compound; symmetry; theory; elastic constant C44 [GPa]; Poisson's ratio (Voigt–Reuss–Hill average); isotropic aggregate V_P [km s⁻¹]; polycrystalline shear wave velocity [km s⁻¹]; Θ_D (elastic) [K]
Mg6NiGa2; P-62m; hybrid DFT (HSE06); 28.54; 0.269; 5.120; 2.879; 357.9
Mg₂CdBN₃; P6₃/mmc; DFT (r2SCAN); 20.82; 0.375; 6.282; 2.812; 394.4
Mn₆Al₂BC; R3̄m; PET-OMat-S (machine-learned potential); 115.0; 0.258; 6.914; 3.948; 581.4
Sc-Pd-Ga compound Sc₂Pd₉Ga; P4/mmm; MACE-MPA-0 (machine-learned potential); 71.73; 0.327; 4.634; 2.349; 310.9